Simulation summary

monoclinic bismuth orthoborate (BiBO$_{3}$) [#14]; r²SCAN+SOC; spin-orbit-induced spin splitting in the valence band: 0.00 meV; valence-band spin-splitting coefficient α: 0.00 eV Å; spin-orbit-induced spin splitting in the conduction band: 0.00 meV; spin-splitting coefficient α$_{CB}$: 0.00 eV Å
orthorhombic Gd$_{4}$Au$_{2}$O$_{9}$ [#60]; r2SCAN; E_above_hull: 1 meV per atom; E$_{coh}$ per atom: 5.85 eV atom⁻¹; mass density: 9.37 g/cm³; spin-orbit-corrected formation energy per atom: -2.627 eV atom⁻¹
BaCaPd8B2 [P6/mmm]; r2SCAN (remark: metallic, and in good metals electrons carry most of the heat); Pugh's ratio B/G: 2.59; longitudinal speed of sound: 4.62 km s⁻¹; speed of sound (transverse waves): 2.33 km s⁻¹; average sound velocity: 2.62 km s⁻¹; Debye temperature (Θ$_{D}$): 305 K; lower limit of lattice thermal conductivity: 0.79 W/mK
CaMn3N3 [P21/m]; r2SCAN; elastic stiffness C46: -6.0 GPa
monoclinic Cr$_{3}$Al$_{8}$ [#12]; r2SCAN; Cr 3d electron count per atom (filled states): 5.2; band center ε_3d − E$_{F}$ of occupied Cr states: -1.93 eV; Al 3p electron count per atom (filled states): 2.2; band center ε_3p − E$_{F}$ of occupied Al states: -4.06 eV
AgBi2S6U [R3]; r²SCAN+rVV10; V/N: 25.2 A^3/atom
hexagonal K$_{3}$EuSi$_{2}$O$_{7}$ [#194]; r2SCAN; Si 3p electron count per atom (filled states): 0.9; Si 3p-band center vs. VBM (occupied states): -3.93 eV; O 2p electron count per atom (filled states): 5.1; O 2p-band center vs. VBM (occupied states): -2.37 eV
trigonal RbSmCdCl$_{6}$ [#163]; r²SCAN+rVV10 shifted to the HSE06 gap (remark: 4f levels left out); direct absorption onset at α = 1 μm⁻¹: 5.73 eV; theoretical blueshift of the absorption onset from the bandgap: 0.06 eV; direct absorption onset at α = 10 μm⁻¹: 6.12 eV; direct-transition absorption coefficient α(589 nm): 0.00 per μm; η$_{max}$ of an ideal 0.5 μm thick solar cell (direct transitions only): 0.0 %
orthorhombic Ta$_{3}$Se$_{2}$ [#39]; r²SCAN+rVV10; mean Ta Bader volume: 17.0 Å³; mean Se Bader volume: 24.0 Å³
tetragonal CePdAl$_{3}$; r2SCAN; average Ce Bader charge: 1.43 e; average Pd Bader charge: -2.93 e; average Al Bader charge: 0.50 e
tetragonal Rb$_{2}$VOF$_{5}$ [#107]; r2SCAN; formation energy: -3.06 eV atom⁻¹
tetragonal KIn$_{4}$Br$_{5}$ [#87]; r²SCAN+rVV10; K 3p electron count per atom (filled states): 6.0; K 3p-band center vs. VBM (occupied states): -13.50 eV; In 5s electron count per atom (filled states): 1.9; In 5s-band center vs. VBM (occupied states): -2.95 eV; In 5p electron count per atom (filled states): 0.8; Br 4p electron count per atom (filled states): 5.4